At the DD-RSH-CAM level, Te(Ge) in diamond-cubic germanium in Fd-3m, #227 shows a minimum Te–Ge interatomic distance in charge state +1 of 2.68 Å, a magnitude of the Te displacement from its lattice site for defect charge +1 of 0.04 Å, a minimum Te–Ge interatomic distance in charge state 0 of 2.68 Å and a magnitude of the Te displacement from its lattice site for defect charge 0 of 0.45 Å.